DFT results

Ge1 O8 Si1 Zn4 (F-43m, cubic)
functional: LDA
theoretical minimum vertical band gap: 2.002 eV

HfZr2Al (I4/mmm)
functional: TM
enthalpy of formation: -0.25 eV atom⁻¹

S1 Te1 Ti1 (P-6m2, hexagonal), at 4.5 GPa
functional: LDA
total magnetic moment per atom: 0.00 μ_B/atom

GeCSi6 (Pm)
functional: HISS
largest normal-mode wavenumber at the simulation cell's Brillouin-zone center: 728.6 cm^-1
energy of mixing ΔE_mix (reference states: GeSi₃ and CSi₃, both in space group P2/m): 15.64 meV per atom

Al3 Cu1 In2 Y3 (P-62m, hexagonal)
functional: PET-OMAD-S (machine-learned potential)
enthalpy of formation: -0.51 eV atom⁻¹

Ag3 Cu1 O2 (C2/m, monoclinic)
functional: r2SCAN
remark: doubtful: the cell and its end members may not have kept one structure
energy of mixing ΔE_mix (reference states: Cu₂O and Ag₂O, both in space group Cmcm): -47.25 meV per atom

Nb7 Pt1 (I4/mmm, tetragonal)
functional: r2SCAN
enthalpy of formation: -0.22 eV atom⁻¹

Ni1 Sb1 Ti1 (P6₃mc, hexagonal)
functional: PET-OMat-S (machine-learned potential)
minimum optical phonon frequency ω_min at the Γ point (imaginary modes negative): 98.65 cm^-1